Compound; Space group; Case; Method; Result
Zr4C3N; R-3m; -2.25% equibiaxial strain in (0001), other strain components zero; PBEsol; "mean NN distance 2.267 Å; min. C–1NN distance 2.248 Å; longest C–neighbour distance in the first coordination sphere 2.320 Å"
Ti2GeSi3; C2; +2.25% shear strain between [100] and [010]; PBE; "mean NN distance 2.566 Å; min. Ge–1NN distance 2.570 Å; longest Ge–neighbour distance in the first coordination sphere 2.857 Å"
RuPtGeSi; P21; at the lattice parameters of FePtGeSi; PBE; "mean NN distance 2.432 Å; avg. NN distance at the Ru site (4 neighbors) 2.473 Å"
Cu2InAlTe4; I-4; +2.4% strain along the [110] axis, no transverse cell relaxation; PBEsol; "mean NN distance 2.611 Å; min. Te–1NN distance 2.565 Å; longest Te–neighbour distance in the first coordination sphere 2.824 Å"
AsNi2SbO6; R3m; on the lattice of AsMn2SbO6; PBE; "mean NN distance 1.873 Å; avg. NN distance at the Ni site (6 neighbors) 2.106 Å"
ordered Mo0.5W0.5Se2; P-6m2; at the lattice parameters of MoWS4; rev-vdW-DF2; "mean NN distance 2.507 Å; avg. NN distance at the Se site (3 neighbors) 2.507 Å"
FeIrP; Amm2; -3% equibiaxial strain in (001), other strain components zero; PBE; "mean NN distance 2.223 Å; min. Ir–1NN distance 2.225 Å; longest Ir–neighbour distance in the first coordination sphere 3.064 Å"
ordered GaTe0.5S0.5; Fmmm; at the lattice parameters of Al2TeS; r2SCAN; "mean NN distance 2.586 Å; average distance from the Ga site to its first coordination shell 3.176 Å"